Calculated properties

We ran r2SCAN+rVV10 on Cl1 I7 Rb4 (Amm2) (remark: doubtful) and found that its hole effective mass mh* harmonically averaged over directions is 0.865 mₑ.